Simulation summary

ordered Hf₀.₂₅Zr₀.₇₅C (space group Cmmm) by DFT-HSE06 -> density of states within about 0.2 eV of the Fermi level 0.101 states/eV per atom
Mg₄Sc₄ZnNi (space group Cmmm) by DFT-HSE06 -> density of states within about 0.2 eV of the Fermi level 0.481 states/eV per atom, shear modulus (Hill average) 34.11 GPa, Young's modulus (Hill average) 85.18 GPa, Poisson's ratio (Hill average) 0.249, longitudinal speed of sound in a polycrystal 5.652 km/s, transverse speed of sound in a polycrystal 3.268 km/s
Ti₂AgAl₃ (space group P3m1) by DFT-PBEsol -> density of states within about 0.2 eV of the Fermi level 0.714 states/eV per atom, shear modulus (Hill average) 36.85 GPa, Young's modulus (Hill average) 98.96 GPa, elastic constant C11 151.2 GPa, elastic constant C12 88.75 GPa, elastic constant C13 59.19 GPa
L12 TiCo₃ (space group Pm3̄m), -1.2% biaxial strain in the (110) plane by DFT-PBEsol (remark: doubtful: the cells may be in different spin or electronic states, so their differences needn't come from the stated change) -> density of states within about 0.2 eV of the Fermi level 1.318 states/eV per atom, mean Fermi velocity 2.443 10⁵ m/s, spin polarisation near the Fermi level -17.26 %, energy relative to the unstrained cell -2.929 meV/atom, mean in-plane stress, positive in tension -3.052 GPa
BaCrO₃ (space group Pm3̄m), on the lattice of BaMoO3 by DFT-PBEsol -> density of states within about 0.2 eV of the Fermi level 0.758 states/eV per atom, spin polarisation near the Fermi level 99.92 %, largest spin moment on one atom 1.801 μB
Sr₃PdAl₃Ge₂ (space group P6̄2m), on the lattice of Ca3PdAl3Ge2 by HLE17 (remark: doubtful) -> density of states within about 0.2 eV of the Fermi level 0.397 states/eV per atom
ZnTaPt₂ (space group Pmm2) by optB88-vdW -> density of states within about 0.2 eV of the Fermi level 0.564 states/eV per atom, mean Fermi velocity 4.717 10⁵ m/s
PdIrGeSi (space group Cmmm) by DFT (LDA) -> density of states within about 0.2 eV of the Fermi level 0.369 states/eV per atom
Cu7Si (space group Fm-3m) by rSCAN -> density of states within about 0.2 eV of the Fermi level 0.248 states/eV per atom
H2Hg2O3 (space group P-3m1) by BEEF-vdW -> density of states within about 0.2 eV of the Fermi level 0.300 states/eV per atom, elastic constant C11 68.07 GPa, elastic constant C12 49.03 GPa, elastic constant C13 14.48 GPa, elastic constant C33 35.11 GPa, elastic constant C44 1.52 GPa
discandium carbide (space group P3̄m1), +1% biaxial strain in the (0001) plane by MS-PBEl -> density of states within about 0.2 eV of the Fermi level 0.821 states/eV per atom, mean Fermi velocity 2.135 10⁵ m/s, energy relative to the unstrained cell 2.392 meV/atom, mean in-plane stress, positive in tension 2.286 GPa
BaAgN₂ (space group P4/mmm) by OFR2 -> density of states within about 0.2 eV of the Fermi level 1.088 states/eV per atom, mean Fermi velocity 2.932 10⁵ m/s
Pt2CuGa2 (space group P-3m1) by DFT-PBEsol -> density of states within about 0.2 eV of the Fermi level 0.379 states/eV per atom, shear modulus (Hill average) 31.81 GPa, Young's modulus (Hill average) 89.64 GPa, elastic constant C11 205.8 GPa, elastic constant C12 141.7 GPa, elastic constant C13 130.4 GPa
Ti₂Pt₃ (space group C2/m) by DFT-PBEsol -> density of states within about 0.2 eV of the Fermi level 0.834 states/eV per atom, shear modulus (Hill average) 86.39 GPa, Young's modulus (Hill average) 229.7 GPa, Drude plasma energy (mean over directions) 3.195 eV, resistivity times mean free path, ρλ (mean over directions) 13.60 10⁻¹⁶ Ω m², Poisson's ratio (Hill average) 0.330
Mo₄ZrN₄ (space group I4/m) by TM -> density of states within about 0.2 eV of the Fermi level 0.466 states/eV per atom
La3As2Se (space group Immm) by DFT (LDA) -> density of states within about 0.2 eV of the Fermi level 0.328 states/eV per atom
ordered Sn₀.₂₅Ge₀.₇₅ (space group R3̄m), +2% uniaxial strain along [11-20] by DFT-PBEsol -> density of states within about 0.2 eV of the Fermi level 0.066 states/eV per atom, energy relative to the unstrained cell 2.751 meV/atom, uniaxial stress, positive in tension 1.724 GPa
B19 WIr, +1.5% biaxial strain in the (100) plane by optB88-vdW -> density of states within about 0.2 eV of the Fermi level 0.685 states/eV per atom, mean Fermi velocity 5.343 10⁵ m/s, energy relative to the unstrained cell 12.82 meV/atom, mean in-plane stress, positive in tension 8.727 GPa
Hf₂TaC₂ (space group R3̄m) by HSEsol -> density of states within about 0.2 eV of the Fermi level 0.575 states/eV per atom
BaPd2Ga (space group R-3m) by r2SCAN+rVV10 -> density of states within about 0.2 eV of the Fermi level 0.453 states/eV per atom, mean Fermi velocity 5.380 10⁵ m/s
MgScZr2N (space group P4/mmm), on the lattice of MgScTi2N by DFT-HSE06 -> density of states within about 0.2 eV of the Fermi level 0.304 states/eV per atom
SrAu₂Te₂ (space group I4/mmm) by DFT-PBEsol -> density of states within about 0.2 eV of the Fermi level 0.172 states/eV per atom, shear modulus (Hill average) 14.57 GPa, Young's modulus (Hill average) 40.36 GPa, elastic constant C11 89.58 GPa, elastic constant C12 33.64 GPa, elastic constant C13 46.41 GPa
CrNi₃Zn₂ (space group P4/mmm), on the lattice of MoNi3Zn2 by DFT (LDA) -> density of states within about 0.2 eV of the Fermi level 0.749 states/eV per atom
AsCu3 (space group Pm-3m), at 3 GPa by DFT-HSE06 -> density of states within about 0.2 eV of the Fermi level 0.238 states/eV per atom
Mg₂PH (space group R3̄m) by DFT (LDA) -> density of states within about 0.2 eV of the Fermi level 0.064 states/eV per atom, elastic constant C11 106.2 GPa, elastic constant C12 64.97 GPa, elastic constant C13 63.19 GPa, elastic constant C33 65.89 GPa, elastic constant C44 74.44 GPa
Sn₃TeS₂Se₃ (space group P3m1) by v2-sregTM -> density of states within about 0.2 eV of the Fermi level 0.151 states/eV per atom
Zr₆GaGe (space group P6̄m2) by DFT-PBEsol (remark: doubtful) -> density of states within about 0.2 eV of the Fermi level 0.624 states/eV per atom
NbRh₇ (space group Fm3̄m) by DFT-HSE06 -> density of states within about 0.2 eV of the Fermi level 0.752 states/eV per atom, shear modulus (Hill average) 167.5 GPa, Young's modulus (Hill average) 420.6 GPa, elastic constant C11 453.9 GPa, elastic constant C12 203.4 GPa, elastic constant C44 203.4 GPa
ThSi2-type YSi2 (space group I41/amd) by DFT-PBEsol -> density of states within about 0.2 eV of the Fermi level 0.409 states/eV per atom, Drude plasma energy (mean over directions) 5.384 eV, Drude plasma energy (in the basal plane) 4.866 eV, Drude plasma energy (along c) 6.292 eV, resistivity times mean free path, ρλ (mean over directions) 12.28 10⁻¹⁶ Ω m², resistivity times mean free path, ρλ (in the basal plane) 13.82 10⁻¹⁶ Ω m²
Ti₃GaC (space group Cmcm), -0.8% uniaxial strain along [001] by DFT-PBEsol -> density of states within about 0.2 eV of the Fermi level 0.680 states/eV per atom, energy relative to the unstrained cell 0.835 meV/atom, uniaxial stress, positive in tension -2.466 GPa
PbGe₄ (space group R3m) by DFT-HSE06 -> density of states within about 0.2 eV of the Fermi level 0.070 states/eV per atom
In4GeS3 (space group I4/mmm), -1% uniaxial strain along [100] by DFT-PBEsol -> density of states within about 0.2 eV of the Fermi level 0.255 states/eV per atom, energy relative to the unstrained cell 0.560 meV/atom, uniaxial stress, positive in tension -1.008 GPa